Computed values

Ba2AuSb (P4/mmm)
functional: SevenNet-0 (machine-learned potential)
heat of formation: -0.92 eV atom⁻¹

tetragonal Cu8 In1(100) (No. 139), 15.5-Å-thick slab
functional: PET-OMat-S (machine-learned potential)
E_surf: 1.51 J/m²

trigonal P3 Pd6 Y2 (No. 157), sulfur replacing phosphorus, 1 out of 9
functional: r2SCAN
substitutional energy: 0.50 eV

trigonal ordered In0.5Ga0.25Al0.25As (No. 156), silicon replacing aluminum, 1 out of 4
functional: r2SCAN
a-axis lattice constant: 4.168 Å
unit cell dimension c: 13.64 Å
average bond length at the dopant site (4 nearest neighbors): 2.468 Å
relative change in volume per atom: 0.214 %

orthorhombic Ni3 Si4 Ti1 (No. 26), antimony replacing silicon (site 3 of 4), dopant: Sb, 6.25%
functional: PBEsol
D(E) averaged from about 0.4 eV below to about 0.4 eV above EF: 0.441 states/eV per atom

Ba1 O1, (10-10) surface slab, thickness ~8 Å, Ca replacing the outermost Ba atoms
functional: HSE06
ionisation energy: 4.41 eV

orthorhombic Au1 In3(001) (No. 59), 18.1-Å-thick slab
functional: HSE06
remark: doubtful: it includes the strain energy of another functional's geometry
E_surf: 0.44 J/m²

Zr2MoN3 (C2/m), (100) surface, 17.1 Å film
functional: HSE06
work function: 3.68 eV

rhombohedral In1 Ru1 Zr6 (No. 148)
functional: HSE06
calculated VBM–CBM gap: 0.00 eV

tetragonal As2 Cu9 S12 Sb1 (No. 121)
functional: HSE06
D(E) averaged from about 0.4 eV below to about 0.4 eV above EF: 0.005 states/eV per atom

orthorhombic Au4 Ba3 Cd4 (No. 71)
functional: PBEsol
heat of formation: -0.53 eV atom⁻¹

orthorhombic Mo2 Se8 Ti1 W1 (No. 44), neutral molybdenum monovacancy, 24-atom host supercell
functional: rVV10
D(E) averaged from about 0.4 eV below to about 0.4 eV above EF: 0.532 states/eV per atom